DFT results

(001)-oriented B27 FeB surface, t$_{film}$ = 9.9 Å / PBEsol / mean distance to the nearest neighbour 1.918 Å / distance between the film's outermost nuclei 8.917 Å / shortest distance between two atoms 1.684 Å
(11-20)-oriented SnGe surface (P6$_{3}$/mmc, no. 194), t$_{film}$ = 9.7 Å / LDA / mean distance to the nearest neighbour 2.788 Å / distance between the film's outermost nuclei 7.740 Å / shortest distance between two atoms 2.744 Å
TaNbN2 (P-6m2), (11-20) surface, 4.4 Å film / PBE / mean distance to the nearest neighbour 2.109 Å / distance between the film's outermost nuclei 2.796 Å / shortest distance between two atoms 2.050 Å
(100)-oriented Ag$_{3}$Mg surface (I4/mmm, no. 139), t$_{film}$ = 8.1 Å / PBEsol / mean distance to the nearest neighbour 2.841 Å / distance between the film's outermost nuclei 6.142 Å / shortest distance between two atoms 2.828 Å
RuAl2 (I4/mmm), (100) surface, 7.9 Å film / PBE / mean distance to the nearest neighbour 2.579 Å / distance between the film's outermost nuclei 6.299 Å / shortest distance between two atoms 2.506 Å
(110)-oriented CuNi surface (Pm-3m, no. 221), t$_{film}$ = 11.8 Å / PBEsol / mean distance to the nearest neighbour 2.413 Å / distance between the film's outermost nuclei 10.28 Å / shortest distance between two atoms 2.405 Å
(100)-oriented Pd$_{2}$GeSi surface (P2$_{1}$, no. 4), t$_{film}$ = 4.9 Å / PBEsol / mean distance to the nearest neighbour 2.458 Å / distance between the film's outermost nuclei 3.350 Å / shortest distance between two atoms 2.396 Å
Bi$_{2}$Sb$_{2}$As$_{3}$Br$_{3}$ (Cm, no. 8), freestanding sheet, 1-layer / PBE+D3(BJ) / mean distance to the nearest neighbour 2.689 Å / height between the outermost atoms 9.300 Å / lattice constant a 4.006 Å / lattice constant b 13.76 Å